First-principles data

Cd$_{6}$MgTe$_{7}$ [Cm], Sb dopant on a Cd site (site 3 of 3), 1 of 12 replaced by MACE-MPA-0 (machine-learned potential) -> substitution energy 1.96 eV
(010)-oriented MgSiPAs surface [Cc], film thickness 4.1 Å by SCAN -> ionization energy 5.74 eV
InFe$_{7}$N$_{2}$ [Fm$\bar{3}$m], C dopant on a N site, 1 of 8 replaced by PBEsol+DMFT -> largest lasting moment of a d shell in the paramagnet 2.811 μB, largest instantaneous moment of a d shell 2.949 μB
ordered W$_{0.8}$Mo$_{0.2}$ [I4/m], neutral W-site vacancy, periodic cell with 25 atoms by HSE06 hybrid DFT -> density of states within about 0.4 eV of the Fermi level 0.421 states/eV per atom
(100)-oriented InAg$_{2}$Au$_{6}$ surface [C2/m], film thickness 8.7 Å by DFT (PBEsol) -> density of states within about 0.2 eV of the Fermi level 0.294 states/eV per atom
Cu2GeTe3 [Cc], Ga substituting for Ge, 1 in 6 by DFT (PBEsol) -> density of states within about 0.4 eV of the Fermi level 0.257 states/eV per atom
Au$_{3}$AgHf [Amm2] by SOGGA -> density of states within about 0.4 eV of the Fermi level 0.424 states/eV per atom, energy of mixing from HfAu4 and HfAg4 in the I4/mmm structure -22.74 meV/atom
(10$\bar{1}$0)-oriented Cu$_{2}$AgSrSb$_{2}$ surface [P$\bar{3}$m1], film thickness 3.8 Å by HSE06 hybrid DFT (remark: doubtful) -> work function 4.35 eV
Ni$_{2}$Zr$_{5}$ [C2/c] by r2SCAN+rVV10 -> formation energy -0.20 eV per atom
SrClBr [Pm], neutral Cl vacancy (4-fold site), 24-atom cell by r2SCAN meta-GGA -> mean outward shift of the defect site's first shell of neighbours 0.045 Å, largest shift of a host atom 0.154 Å
BaSi4O9 [P-6c2], Ru substituting for Si (4-fold site), 1 in 8 by DFT (PBEsol) (remark: doubtful) -> calculated widest gap near the Fermi level 1.502 eV
HgZn2Se3 [Cc], Bi substituting for Hg, 1 in 6 by r2SCAN meta-GGA -> lattice constant a 7.189 Å, lattice constant b 12.52 Å, lattice constant c 7.094 Å, mean distance from the doped site to its 4 nearest neighbours 2.880 Å, change in volume per atom 1.612 %